crystal; symmetry; functional; zero-point renormalization of the band gap at fixed lattice [meV]; fixed-cell bandgap shift ΔEg at T = 300 K [meV]
Br2 H2 Th1; P6_3mc; PBEsol's harmonic phonons; -239; -445